First-principles data

Crystal, Symmetry, Case, Functional, Remark, Surface energy γ [J m-2]
cubic La2IrPd, Fm-3m, "(110) facet, film thickness 5.0 Å", HSE06 hybrid DFT, doubtful: it includes the strain energy of another functional's geometry, 0.67
orthorhombic Ta5Mo, Cmmm, "(010) facet, film thickness 13.8 Å", SevenNet-0 (machine-learned potential), -, 2.67
tetragonal Ti3Fe2Pd, P4/mmm, "(110) facet, film thickness 4.1 Å", EAM (force field), -, 1.70
Sr3SiO, Pnma, "(001) surface, 10.6 Å film", HSE06 hybrid DFT, -, 0.60